Calculated properties

At the r2SCAN level, an In atom (bonded to 5 O; 3.98 Å from the defect) at an O vacancy (charge 0; the missing O was bonded to 1 In, 1 Ga and 2 Zn; nearest metals In at 1.6 Å, Zn at 1.8 Å, Ga at 2.3 Å, Zn at 2.8 Å and Ga at 3.4 Å) in a-InGaZnO4 model prepared by cooling at 270 K/ps (remark: such values missed their lab check, which had only other elements; a learned potential made the glass) shows a C_Q(¹¹⁵In) of 233 MHz and an electric field gradient asymmetry parameter of 0.39.